DFT results

According to r²SCAN, the (100) facet of Ti$_2$N (titanium nitride) (Fd-3m, #227) has an adsorption energy of OH calculated with the r²SCAN functional of -2.02 eV, an E$_{ad}$ of Cl using r²SCAN of -2.70 eV and a r²SCAN adsorption energy difference ΔE_Cl − ΔE_OH of -0.681 eV.
According to HSE06, HgIn$_4$Te$_2$Se (Cm, #8) has a calculated E$_g$ of 0.94 eV.